Within DFT (r2SCAN), MoTi2Sc (P4/mmm) is found to have a reflectance (450 nm) of 52 %, a reflectance (550 nm) of 54 %, a reflectance (633 nm) of 51 % and a reflectance (650 nm) of 51 %.

Within DFT (r2SCAN), SrK6O4 (P63mc) is found to have a field gradient Vzz (Sr) of 0.044 ×10²¹ V/m², a field gradient's asymmetry (Sr) of 0.00, a quadrupole coupling size (Sr) of 0.322 MHz and a highest NQR line (Sr) of 0.054 MHz.